Calculated properties

| Compound | Space group | Functional | Result |
|---|---|---|---|
| NbW2MoB4 | Amm2, #38 | DFT (r2SCAN) | K0 328 GPa |
| Ga2Ti2O7 | P21/c, #14 | r2SCAN + spin-orbit coupling | spin splitting of the valence band 0.00 meV; spin-splitting coefficient αVB 0.00 eV Å; energy separation of the spin-split conduction bands 0.00 meV; conduction-band spin-splitting constant α 0.00 eV Å |
| BiAm3O3 | C2/m, #12 | DFT (r2SCAN) | calculated bandgap 0.00 eV |
| hydrogen | P63/mmc, #194 | r2SCAN+rVV10 | average Bader volume of H 10.7 Å³ |